Crystal & Symmetry & Case & Method & Remark & Isotropic hyperfine parameter a for ¹¹B [MHz] & Dipolar hyperfine coupling T of ¹¹B (A∥ = a_iso + 2T) [MHz] \\
\hline
h-BN & P63/mmc, no. 194 & H-vacancy pair (H_i–V_B), at the measured lattice, charge 0, spin 1, about C2v symmetry, nucleus: B with 3 N at 1.40 to 1.45 Å, 1.4 Å from the atom with the most spin, mean of 2 alike, the higher in isotropic coupling's size of 2 such & HSE & in a test radical the isotropic part was over 25% off the all-electron value & -7.18 & 3.45 \\